DFT results

quartz (silicon dioxide) in P3221, #154, Sc-for-Si substitution (ScSi), charge 0, spin 1/2, about C1 symmetry, nucleus: O with 1 Si at 1.59 Å and 1 Sc at 1.91 Å, 2.94 Å from the atom with the most spin by DD-PBE0 on HSE06 geometries (remark: HSE06, which gave the structure, may spread the hole too far; the sign means little, as η is near 1) → ¹⁷O NQCC 1.87 MHz
monoclinic hafnia, Si-for-Hf substitution neighboring interstitial N (Si(Hf)–N(i)), charge 0, spin 1/2, about C1 symmetry, nucleus: O with 1 Si at 1.68 Å and 2 Hf at 2.14 to 2.20 Å, 2.68 Å from the atom with the most spin by r2SCAN on HSE06 geometries (remark: this charge is never the stable one) → ¹⁷O NQCC -3.52 MHz, integrated spin magnetization in the atom's Voronoi volume 0.014 electrons